Simulation summary

When CrFeH in Pmma (+1.5% biaxial strain in the (100) plane, other dimensions held) is calculated with LAK, the density of states within about 0.2 eV of the Fermi level is 0.735 states/eV per atom.
When InPd₂Pu₂ in No. 127 is calculated with hybrid DFT (HSE06) (remark: not the ground state), the density of states within about 0.2 eV of the Fermi level is 0.498 states/eV per atom, the spin polarisation near the Fermi level is -1.18 % and the largest spin moment on one atom is 4.798 μB.
When CdNi₄Y in No. 216 is calculated with PET-OMat-S (machine-learned potential), the formation energy is -0.35 eV per atom.
When Ni₃Ir₅ in No. 119 is calculated with r2SCAN+rVV10, the density of states within about 0.2 eV of the Fermi level is 1.564 states/eV per atom.